DFT results

r2SCAN run on SbP3O9 (space group Cc) finished: maximum longitudinal piezoelectric modulus e = 0.84 C/m2, longitudinal d_max = 10.7 pC/N, largest shear piezoelectric modulus d = 17.8 pC/N, hydrostatic charge coefficient d_h (absolute value) = 14.3 pC/N, effective g_33 along the optimum direction = 114 mV m/N, highest thickness coupling coefficient k_t² = 8.5 %
r²SCAN and PBEsol+U run on Zn3MnSe4 (space group I-42m) finished: maximum longitudinal piezoelectric modulus e = 0.03 C/m2, longitudinal d_max = 0.5 pC/N, largest shear piezoelectric modulus d = 0.9 pC/N, hydrostatic charge coefficient d_h (absolute value) = 0.0 pC/N, effective g_33 along the optimum direction = 5.5 mV m/N, highest thickness coupling coefficient k_t² = 0.0 %
r2SCAN run on GaNi2Zr2Sb (space group I-42d) finished: maximum longitudinal piezoelectric modulus e = 0.25 C/m2, longitudinal d_max = 1.7 pC/N, largest shear piezoelectric modulus d = 3.0 pC/N, hydrostatic charge coefficient d_h (absolute value) = 0.0 pC/N, effective g_33 along the optimum direction = 7.4 mV m/N, highest thickness coupling coefficient k_t² = 0.1 %
r²SCAN+rVV10 and r²SCAN run on InBiBa2Se5 (space group Cmc2_1) finished: maximum longitudinal piezoelectric modulus e = 0.26 C/m2, longitudinal d_max = 6.4 pC/N, largest shear piezoelectric modulus d = 13.7 pC/N, hydrostatic charge coefficient d_h (absolute value) = 3.9 pC/N, effective g_33 along the optimum direction = 45.2 mV m/N, highest thickness coupling coefficient k_t² = 0.7 %